With r²SCAN, we obtain for Ag₂Te₂Se(100) surface in C2/m, No. 12 (t_film = 10.4 Å) a near-Fermi-level density of states (DOS, window half-width ≈ 0.2 eV) of 0.379 states/eV per atom.
Calculations on a (010)-oriented surface of Sc₆ZnSe₅ (scandium zinc selenide) in C2/m, No. 12 (t_film = 11.4 Å) with r²SCAN yield a near-Fermi-level density of states (DOS, window half-width ≈ 0.2 eV) of 0.481 states/eV per atom.
With WC, we obtain for the (11-20) surface of AlB2 in P6/mmm (6.0 Å film) an E_vac − E_F of 4.89 eV.
Calculations on a (110)-oriented surface of Zr₂AuB₂ (zirconium gold boride) in Cmmm, No. 65 (t_film = 6.1 Å) with PBEsol yield a specific surface energy of 2.78 J m-2.